First-principles data

Crystal	Case	Theory	Remark	Domain wall energy density [mJ/m²]
180° (100) wall between ferroelectric domains of Pca21 orthorhombic Hf₀.₅Zr₀.₅O₂	with the tetragonal pattern kept and the polar layers shifted by half a cell, cations ordered in planes that alternate along a	GGA-PBEsol	not checked against measurements; the cell's two walls may interact; the functionals may have ended in unlike forms of the wall	403.6